DFT results

r2SCAN meta-GGA run on Sc4PtNi2Ga [R-3m] finished: enthalpy of formation = -0.76 eV/atom
HSE06 hybrid DFT run on In2Ga2PAs3 [Cmm2], P1 order with 67% unlike pairs finished: volume = 24.9 Å3/atom
HSE06+D3 run on C₂H₆Mg [P2₁/c] finished: calculated band gap = 4.88 eV
rev-vdW-DF2 run on FeGe₂LuZr [C2/m], using the ScZrFeGe₂ cell parameters finished: calculated band gap = 0.00 eV